Crystal & Symmetry & Functional & Result \\
\hline
orthorhombic CuNi₂S₃ & Fdd2 & r2SCAN meta-GGA & Cu 3d orbital occupancy per atom 9.6; mean energy of the filled copper 3d states measured from the Fermi level -2.65 eV; Ni 3d orbital occupancy per atom 8.6; mean energy of the filled nickel 3d states measured from the Fermi level -2.53 eV; S 3p orbital occupancy per atom 4.7; mean energy of the filled sulfur 3p states measured from the Fermi level -4.21 eV \\
monoclinic BaNp(PO₄)₂ & C2/c & r2SCAN+U & P 3p orbital occupancy per atom 1.0; barycentre of the filled part of the P 3p band referenced to the valence band edge Ev -5.31 eV; O 2p orbital occupancy per atom 5.0; barycentre of the filled part of the O 2p band referenced to the valence band edge Ev -2.95 eV \\
triclinic MgV₂O₂F₆ & P1 & r2SCAN+U & V 3d orbital occupancy per atom 2.9; barycentre of the filled part of the V 3d band referenced to the valence band edge Ev -3.68 eV; O 2p orbital occupancy per atom 4.7; barycentre of the filled part of the O 2p band referenced to the valence band edge Ev -3.77 eV; F 2p orbital occupancy per atom 5.7; barycentre of the filled part of the F 2p band referenced to the valence band edge Ev -4.46 eV \\
In3CrZr3S8 & P21/m & r2SCAN meta-GGA & S 3p orbital occupancy per atom 4.6; mean energy of the filled sulfur 3p states measured from the Fermi level -4.17 eV \\
rhombohedral FeGa(BO₃)₂ & R3̄ & r2SCAN+U & Fe 3d orbital occupancy per atom 5.6; barycentre of the filled part of the Fe 3d band referenced to the valence band edge Ev -5.91 eV; Ga 4s orbital occupancy per atom 0.5; barycentre of the filled part of the Ga 4s band referenced to the valence band edge Ev -6.75 eV; Ga 4p orbital occupancy per atom 0.8; barycentre of the filled part of the Ga 4p band referenced to the valence band edge Ev -4.71 eV \\
monoclinic Sr₆Ge₂N & P2₁/c & r2SCAN meta-GGA & Ge 4s orbital occupancy per atom 1.7; mean energy of the filled germanium 4s states measured from the Fermi level -7.16 eV; Ge 4p orbital occupancy per atom 4.3; mean energy of the filled germanium 4p states measured from the Fermi level -0.82 eV; N 2p orbital occupancy per atom 4.9; mean energy of the filled nitrogen 2p states measured from the Fermi level -1.83 eV \\
tetragonal ScTiAg₄ & P4/mmm & r2SCAN meta-GGA & Sc 3d orbital occupancy per atom 1.9; mean energy of the filled scandium 3d states measured from the Fermi level -2.11 eV; Ti 3d orbital occupancy per atom 2.9; mean energy of the filled titanium 3d states measured from the Fermi level -1.47 eV; Ag 4d orbital occupancy per atom 9.8; mean energy of the filled silver 4d states measured from the Fermi level -5.34 eV \\
triclinic C₁₇H₁₅ClO & P1̄ & r2SCAN+rVV10 & C 2p orbital occupancy per atom 2.8; barycentre of the filled part of the C 2p band referenced to the valence band edge Ev -4.75 eV; H 1s orbital occupancy per atom 0.7; barycentre of the filled part of the H 1s band referenced to the valence band edge Ev -5.42 eV; O 2p orbital occupancy per atom 4.6; barycentre of the filled part of the O 2p band referenced to the valence band edge Ev -3.00 eV \\
monoclinic K₃Mn₂USe₆ & C2/m & r2SCAN+rVV10 & K 3p orbital occupancy per atom 6.0; barycentre of the filled part of the K 3p band referenced to the valence band edge Ev -14.17 eV; Mn 3d orbital occupancy per atom 5.3; barycentre of the filled part of the Mn 3d band referenced to the valence band edge Ev -3.13 eV; U 6d orbital occupancy per atom 2.6; U 5f orbital occupancy per atom 2.8 \\
triclinic C₆H₄BClFIO₂ & P1̄ & r2SCAN+rVV10 & F 2p orbital occupancy per atom 5.3; barycentre of the filled part of the F 2p band referenced to the valence band edge Ev -5.55 eV \\
tetragonal MgCoSi & P4/nmm & r2SCAN meta-GGA & Co 3d orbital occupancy per atom 8.1; mean energy of the filled cobalt 3d states measured from the Fermi level -2.25 eV; Si 3p orbital occupancy per atom 3.6; mean energy of the filled silicon 3p states measured from the Fermi level -3.75 eV \\
tetragonal HfZr₂NbO & P4/mmm & r2SCAN meta-GGA & O 2p orbital occupancy per atom 4.8; mean energy of the filled oxygen 2p states measured from the Fermi level -7.57 eV \\
orthorhombic MgNbZnIn & Pmmm & r2SCAN meta-GGA & Nb 4d orbital occupancy per atom 5.0; mean energy of the filled niobium 4d states measured from the Fermi level -1.80 eV; Zn 3d orbital occupancy per atom 10; mean energy of the filled zinc 3d states measured from the Fermi level -7.45 eV; In 5s orbital occupancy per atom 1.3; mean energy of the filled indium 5s states measured from the Fermi level -6.50 eV \\
tetragonal WNi₅Zn₄ & P4/mmm & r2SCAN meta-GGA & W 5d orbital occupancy per atom 5.1; mean energy of the filled tungsten 5d states measured from the Fermi level -3.20 eV; Ni 3d orbital occupancy per atom 9.0; mean energy of the filled nickel 3d states measured from the Fermi level -1.90 eV; Zn 3d orbital occupancy per atom 10; mean energy of the filled zinc 3d states measured from the Fermi level -7.44 eV \\
cubic Ra₂CrTaO₆ & Fm3̄m & r2SCAN+U & Cr 3d orbital occupancy per atom 4.1; barycentre of the filled part of the Cr 3d band referenced to the valence band edge Ev -2.22 eV; Ta 5d orbital occupancy per atom 2.5; barycentre of the filled part of the Ta 5d band referenced to the valence band edge Ev -3.69 eV; O 2p orbital occupancy per atom 5.1; barycentre of the filled part of the O 2p band referenced to the valence band edge Ev -2.38 eV \\
Y2ScSi2 & Immm & r2SCAN meta-GGA & Y 4d orbital occupancy per atom 2.1; mean energy of the filled yttrium 4d states measured from the Fermi level -1.95 eV; Sc 3d orbital occupancy per atom 1.8; mean energy of the filled scandium 3d states measured from the Fermi level -1.77 eV; Si 3p orbital occupancy per atom 3.2; mean energy of the filled silicon 3p states measured from the Fermi level -2.68 eV \\
monoclinic CaNiAs₂O₇ & P2₁/c & r2SCAN+U & Ni 3d orbital occupancy per atom 8.2; barycentre of the filled part of the Ni 3d band referenced to the valence band edge Ev -2.24 eV; As 4s orbital occupancy per atom 0.5; barycentre of the filled part of the As 4s band referenced to the valence band edge Ev -8.82 eV; As 4p orbital occupancy per atom 1.2; barycentre of the filled part of the As 4p band referenced to the valence band edge Ev -4.92 eV \\
RbPdH & Cmcm & r2SCAN meta-GGA & Rb 4p orbital occupancy per atom 6.0; barycentre of the filled part of the Rb 4p band referenced to the valence band edge Ev -11.50 eV; Pd 4d orbital occupancy per atom 9.6; barycentre of the filled part of the Pd 4d band referenced to the valence band edge Ev -1.18 eV; H 1s orbital occupancy per atom 1.2; barycentre of the filled part of the H 1s band referenced to the valence band edge Ev -4.28 eV \\
Au(O2)F & C2221 & r2SCAN+rVV10 & Au 5d orbital occupancy per atom 9.0; barycentre of the filled part of the Au 5d band referenced to the valence band edge Ev -3.47 eV; O 2p orbital occupancy per atom 4.1; barycentre of the filled part of the O 2p band referenced to the valence band edge Ev -4.92 eV; F 2p orbital occupancy per atom 5.6; barycentre of the filled part of the F 2p band referenced to the valence band edge Ev -4.76 eV \\
La2PdCu & P21/m & r2SCAN meta-GGA & Cu 3d orbital occupancy per atom 9.7; mean energy of the filled copper 3d states measured from the Fermi level -3.19 eV \\
triclinic WHBr₆ & P1̄ & r2SCAN+U+rVV10 & W 5d orbital occupancy per atom 4.3; H 1s orbital occupancy per atom 0.6; barycentre of the filled part of the H 1s band referenced to the valence band edge Ev -6.05 eV; Br 4p orbital occupancy per atom 5.2; barycentre of the filled part of the Br 4p band referenced to the valence band edge Ev -2.25 eV \\
hexagonal Hf₃Mn₂In₃ & P6̄2m & r2SCAN meta-GGA & Hf 5d orbital occupancy per atom 3.2; mean energy of the filled hafnium 5d states measured from the Fermi level -2.06 eV; Mn 3d orbital occupancy per atom 5.6; mean energy of the filled manganese 3d states measured from the Fermi level -2.65 eV; In 5s orbital occupancy per atom 1.1; mean energy of the filled indium 5s states measured from the Fermi level -6.27 eV \\
ScZr3Ti2 & P-62m & r2SCAN meta-GGA & Sc 3d orbital occupancy per atom 1.8; mean energy of the filled scandium 3d states measured from the Fermi level -1.16 eV; Zr 4d orbital occupancy per atom 3.2; mean energy of the filled zirconium 4d states measured from the Fermi level -1.38 eV; Ti 3d orbital occupancy per atom 2.8; mean energy of the filled titanium 3d states measured from the Fermi level -1.00 eV \\
tetragonal La₂Pt₃AgAs₄ & P4̄m2 & r2SCAN meta-GGA & Ag 4d orbital occupancy per atom 9.6; mean energy of the filled silver 4d states measured from the Fermi level -5.50 eV; As 4s orbital occupancy per atom 1.6; mean energy of the filled arsenic 4s states measured from the Fermi level -11.79 eV; As 4p orbital occupancy per atom 3.6; mean energy of the filled arsenic 4p states measured from the Fermi level -4.33 eV \\
monoclinic K₃AcPu₂O₉ & C2 & r2SCAN+U & Pu 6d orbital occupancy per atom 1.6; barycentre of the filled part of the Pu 6d band referenced to the valence band edge Ev -3.38 eV; Pu 5f orbital occupancy per atom 4.7; barycentre of the filled part of the Pu 5f band referenced to the valence band edge Ev -2.00 eV; O 2p orbital occupancy per atom 4.6; barycentre of the filled part of the O 2p band referenced to the valence band edge Ev -2.30 eV \\
hexagonal K₄Na₂BiSb & P6̄m2 & r2SCAN+rVV10 & K 3p orbital occupancy per atom 6.0; barycentre of the filled part of the K 3p band referenced to the valence band edge Ev -14.83 eV; Bi 6s orbital occupancy per atom 1.8; barycentre of the filled part of the Bi 6s band referenced to the valence band edge Ev -9.19 eV; Bi 6p orbital occupancy per atom 4.7; barycentre of the filled part of the Bi 6p band referenced to the valence band edge Ev -0.58 eV \\
orthorhombic YMg₂Ir & Pnma & r2SCAN meta-GGA & Y 4d orbital occupancy per atom 2.3; mean energy of the filled yttrium 4d states measured from the Fermi level -2.22 eV; Ir 5d orbital occupancy per atom 8.5; mean energy of the filled iridium 5d states measured from the Fermi level -2.47 eV \\
triclinic C₁₀H₃₂CoN₆O₁₆S₂ & P1̄ & r2SCAN+U+rVV10 & C 2p orbital occupancy per atom 2.5; barycentre of the filled part of the C 2p band referenced to the valence band edge Ev -5.53 eV; O 2p orbital occupancy per atom 5.0; barycentre of the filled part of the O 2p band referenced to the valence band edge Ev -4.06 eV; S 3p orbital occupancy per atom 1.2; barycentre of the filled part of the S 3p band referenced to the valence band edge Ev -6.76 eV \\
monoclinic IrPd₈Pt₂ & C2/m & r2SCAN meta-GGA & Ir 5d orbital occupancy per atom 7.8; mean energy of the filled iridium 5d states measured from the Fermi level -2.91 eV; Pd 4d orbital occupancy per atom 9.2; mean energy of the filled palladium 4d states measured from the Fermi level -2.82 eV; Pt 5d orbital occupancy per atom 8.9; mean energy of the filled platinum 5d states measured from the Fermi level -3.05 eV \\
tetragonal Tl₂CuAuCl₆ & I4/mmm & r2SCAN+rVV10 & Tl 6s orbital occupancy per atom 2.0; barycentre of the filled part of the Tl 6s band referenced to the valence band edge Ev -4.23 eV; Tl 6p orbital occupancy per atom 0.7; Cu 3d orbital occupancy per atom 9.5; barycentre of the filled part of the Cu 3d band referenced to the valence band edge Ev -2.02 eV; Au 5d orbital occupancy per atom 9.2 \\
orthorhombic Rh₂IrGa₄ & Cmmm & r2SCAN meta-GGA & Ga 4p orbital occupancy per atom 2.0; mean energy of the filled gallium 4p states measured from the Fermi level -4.39 eV \\
monoclinic Na₂PaPuS₄ & P2/m & r2SCAN meta-GGA & S 3p orbital occupancy per atom 4.7; mean energy of the filled sulfur 3p states measured from the Fermi level -4.00 eV \\